Simulation summary

At the RPBE on rescaled rev-vdW-DF2 geometries level, a layer of atomic F on the ferromagnetic Ni(111) surface (10.5 at./nm² of F) (remark: the same calculation in rev-vdW-DF2 missed its lab check on pure metals) shows a ⟨E_ads⟩ per F, reference HF(g) − ½ H₂(g), negative if exothermic of 0.16 eV.
According to BEEF-vdW on rescaled rev-vdW-DF2 geometries, an atomic F overlayer on the Al-terminated (100) facet of NiAl (4.5 at./nm² of F) (remark: the same calculation in rev-vdW-DF2 missed its lab check on pure metals; the clean slab may be magnetic; metastable, as a structure with another adatom moved lies lower) has a ⟨E_ads⟩ per F, reference HF(g) − ½ H₂(g), negative if exothermic of -2.12 eV.